Calculated properties

Compound; Symmetry; System; Method; Remark; Lattice thermal conductivity along the c axis at 300 K [W/(m K)]; measured
Mg₃BN₃; P4/mmm, No. 123; ε_[001] = +2.4%, uniaxial; r²SCAN; doubtful; 11.95; -
B₅P₂As₂Sb; R3m, No. 160; -; GGA-PBEsol; doubtful; 75.92; -
MgCN₂; P6₃/mmc, No. 194; under +0.75% shear between [11̄00] and [112̄0]; r²SCAN; doubtful; 20.94; -
InGa₂AlP₄; R3m, No. 160; -; GGA-PBEsol; doubtful; 18.90; -
InGaAlN₃; P6₃mc, No. 186; -; GGA-PBEsol; doubtful: two programs disagree under PBEsol; 41.81; -
GeSi₄C₅; I4̄, No. 82; -; GGA-PBEsol; doubtful; 149.0; -
In₄Ga₂Sb₅As; P3m1, No. 156; -; r²SCAN; doubtful; 8.091; -
Cd₃ZnSeTe₃; R3m, No. 160; -; r²SCAN; doubtful; 3.187; -
InAl₄As₄Sb; R3m, No. 160; -; r²SCAN; doubtful; 13.54; -
In2PAs; R-3m; -; r²SCAN; doubtful; 15.51; -
AgScTe₂; P4̄m2, No. 115; -; r²SCAN; doubtful; 0.770; -
Li₂Ba₂PAs; P6̄m2, No. 187; -; r²SCAN; doubtful: two programs disagree under PBEsol; 2.033; -
2H-GaSb; -; -; GGA-PBEsol; doubtful; 23.64; GaSb (F-43m): thermal conductivity 32 W/(m K)
SnSi₁₃; R3m, No. 160; -; r²SCAN; doubtful; 24.75; -
CdGa₄P₄S; R3m, No. 160; -; r²SCAN; doubtful; 10.06; -
rhombohedral BN; -; ε_[112̄0] = +2%, uniaxial; rev-vdW-DF2; doubtful: two programs disagree under rev-vdW-DF2; 9.970; unstrained BN (hexagonal, P63/mmc): thermal conductivity 1.7 W/(m K) (polycrystal, along c, 298 K, pyrolytic BN, textured)